First-principles data

- rhombohedral In6AlP6As (R3m), neutral V_In (site 4 of 6), 42-atom cell, μi = μi(pure element): r2SCAN+D3(BJ) (remark: doubtful: it includes the strain energy of another functional's geometry) E_form 4.68 eV
- cubic TiNb15 (Pm-3m), neutral V_Nb (site 3 of 4), 32-atom cell, Ti-rich growth conditions: HSE06 (remark: doubtful: it includes the strain energy of another functional's geometry) E_form 2.34 eV
- HfZr3P4 (P3m1), neutral P vacancy (site 4 of 4), 32-atom cell, from the pure elements: r²SCAN E_form 4.17 eV
- rhombohedral ordered Hf0.2Ti0.8C (R-3m), neutral V_C (site 1 of 3), 40-atom cell, μi = μi(pure element): HSE06 (remark: doubtful: it includes the strain energy of another functional's geometry) E_form 1.13 eV
- ZnGa3Al12 (P4/mmm), neutral Al vacancy (site 1 of 5), 32-atom cell, from the pure elements: PBEsol (remark: doubtful) E_form 0.38 eV
- orthorhombic BaSc2HfO6 (Pmc21), neutral V_Sc, 40-atom cell, μi = μi(pure element): rMS-RPBEl (remark: doubtful: it includes the strain energy of another functional's geometry) E_form 11.50 eV
- monoclinic ordered Sn0.5Si3.5C (Cm), neutral V_C (next to 2 Si), 30-atom cell, μi = μi(pure element): rMS-RPBEl (remark: doubtful: it includes the strain energy of another functional's geometry) E_form 1.29 eV
- tetragonal Sc8Ta (I4/mmm), neutral V_Sc (next to 11 Sc and 1 Ta), 27-atom cell, Ta-rich growth conditions: PET-OMat-S (machine-learned potential) E_form 1.62 eV